copper(III) fluoride [Im-3]
functional: r2SCAN
rms displacement along one axis at 298 K (Cu): 0.068 Å
rms displacement along one axis at 298 K (F): 0.103 Å

potassium dibromotetranitroplatinate(IV) [P21/c]
functional: r2SCAN
rms displacement along one axis at 298 K (K): 0.155 Å
rms displacement along one axis at 298 K (Pt): 0.109 Å
rms displacement along one axis at 298 K (N): 0.133 Å
rms displacement along one axis at 298 K (Br): 0.141 Å
rms displacement along one axis at 298 K (O): 0.172 Å

LiCl·H2O [Cmcm]
functional: r2SCAN
rms displacement along one axis at 298 K (Li): 0.187 Å
rms displacement along one axis at 298 K (O): 0.131 Å
rms displacement along one axis at 298 K (H): 0.192 Å
rms displacement along one axis at 298 K (Cl): 0.134 Å

CuTaO3 [C2/m]
functional: r2SCAN
rms displacement along one axis at 298 K (Cu): 0.114 Å
rms displacement along one axis at 298 K (Ta): 0.082 Å
rms displacement along one axis at 298 K (O): 0.105 Å

GeVO4 [I41md]
functional: r²SCAN+U
rms displacement along one axis at 298 K (Ge): 0.053 Å
rms displacement along one axis at 298 K (V): 0.057 Å
rms displacement along one axis at 298 K (O): 0.064 Å

K3AcBi2S6 [C2/m]
functional: r²SCAN+rVV10
rms displacement along one axis at 298 K (K): 0.130 Å
rms displacement along one axis at 298 K (Bi): 0.111 Å
rms displacement along one axis at 298 K (Ac): 0.098 Å
rms displacement along one axis at 298 K (S): 0.109 Å

ordered Cd0.5Zn0.5O [P-4m2]
functional: r2SCAN
rms displacement along one axis at 298 K (Cd): 0.112 Å
rms displacement along one axis at 298 K (Zn): 0.104 Å
rms displacement along one axis at 298 K (O): 0.105 Å

Sr3Cu2Fe2O5S2 [I4/mmm]
functional: r2SCAN
rms displacement along one axis at 298 K (Sr): 0.091 Å
rms displacement along one axis at 298 K (Cu): 0.133 Å
rms displacement along one axis at 298 K (Fe): 0.070 Å
rms displacement along one axis at 298 K (O): 0.096 Å
rms displacement along one axis at 298 K (S): 0.089 Å

MgGaVO4 [P4122]
functional: r²SCAN+U
rms displacement along one axis at 298 K (Mg): 0.067 Å
rms displacement along one axis at 298 K (Ga): 0.058 Å
rms displacement along one axis at 298 K (V): 0.056 Å
rms displacement along one axis at 298 K (O): 0.066 Å

Pm2O3 [P-3m1]
functional: r2SCAN
rms displacement along one axis at 298 K (Pm): 0.071 Å
rms displacement along one axis at 298 K (O): 0.089 Å

lanthanum vanadite [P21/c]
functional: r²SCAN+U
rms displacement along one axis at 298 K (La): 0.075 Å
rms displacement along one axis at 298 K (V): 0.060 Å
rms displacement along one axis at 298 K (O): 0.086 Å

CuZnSnO4 [Imma]
functional: r2SCAN
rms displacement along one axis at 298 K (Cu): 0.075 Å
rms displacement along one axis at 298 K (Zn): 0.078 Å
rms displacement along one axis at 298 K (Sn): 0.062 Å
rms displacement along one axis at 298 K (O): 0.076 Å